Calculations on the α-Ta (110)/perovskite YScO3 (001) interface with r2SCAN+rVV10 (remark: this method failed a lab check: work of separation) yield a work of separation of 2.52 J/m².
With r2SCAN+rVV10 with HSE06 band edges, we obtain for a film of hexagonal VB2 (10-11) on rhombohedral RbErS2 (10-14) (remark: this method failed a lab check: a barrier's change between two metals on one substrate; 4f levels left out) an electron barrier of 0.945 eV and a hole barrier of 2.22 eV.